Ta2Ir2GaSb (I-42d) by r2SCAN (remark: without LO-TO splitting) -> highest phonon wavenumber at q = 0 (without LO–TO splitting) 225 cm^-1
PdSe (P4_2/mbc, tetragonal) by r2SCAN (remark: without LO-TO splitting) -> highest phonon wavenumber at q = 0 (without LO–TO splitting) 265 cm^-1
huntite-type LaSc3B4O12 by r2SCAN (remark: without LO-TO splitting) -> highest phonon wavenumber at q = 0 (without LO–TO splitting) 1294 cm^-1
Sn4Cu3O12 (Im-3, cubic) by r2SCAN (remark: has imaginary modes; without LO-TO splitting) -> highest phonon wavenumber at q = 0 (without LO–TO splitting) 669 cm^-1
LuPt2Si2 (P4/nmm) by r2SCAN (remark: without LO-TO splitting) -> highest phonon wavenumber at q = 0 (without LO–TO splitting) 412 cm^-1
RuMgF6 (R-3, rhombohedral) by r2SCAN (remark: without LO-TO splitting) -> highest phonon wavenumber at q = 0 (without LO–TO splitting) 646 cm^-1
SnFeAg2Se4 (Pmn2_1, orthorhombic) by r2SCAN+rVV10 (remark: without LO-TO splitting) -> highest phonon wavenumber at q = 0 (without LO–TO splitting) 244 cm^-1
V2NbFrO8 (P-3m1, trigonal) by r2SCAN+U (remark: without LO-TO splitting) -> highest phonon wavenumber at q = 0 (without LO–TO splitting) 1027 cm^-1
Ta5Sr5O17 (Pnnm, orthorhombic) by r2SCAN (remark: has imaginary modes; without LO-TO splitting) -> highest phonon wavenumber at q = 0 (without LO–TO splitting) 852 cm^-1
GaZnAgSe3 (Cm, monoclinic) by r2SCAN+rVV10 (remark: without LO-TO splitting) -> highest phonon wavenumber at q = 0 (without LO–TO splitting) 271 cm^-1
Re2Tm5O12 (C2/m, monoclinic) by PBEsol+U (remark: without LO-TO splitting) -> highest phonon wavenumber at q = 0 (without LO–TO splitting) 849 cm^-1
AgLaTeS (R-3m, rhombohedral) by r2SCAN+rVV10 (remark: without LO-TO splitting) -> highest phonon wavenumber at q = 0 (without LO–TO splitting) 259 cm^-1